DFT results

Compound, Space group, Functional, Density of states N(E) averaged over approximately EF ± 0.2 eV [states/eV per atom]
Ba2SbBr, P4/mmm, r2SCAN+rVV10, 0.060